Calculations on tetragonal In₄GaAl₃As₈ (P4̄m2) with DFT-PBEsol yield a polycrystalline shear wave velocity of 2.561 km s⁻¹ and an elastic-constant Debye temperature T_D of 289.3 K. Calculations on monoclinic CdZn₃Se₂Te₂ (Cm) with DFT-PBEsol yield a B_0 of 53 GPa. With optB88-vdW, we obtain for SrCaN4 (C2) a calculated bandgap energy of 0.00 eV. With DFT (LDA), we obtain for cubic Ba₂CaSeO₆ (Fm3̄m) a calculated bandgap energy of 2.55 eV.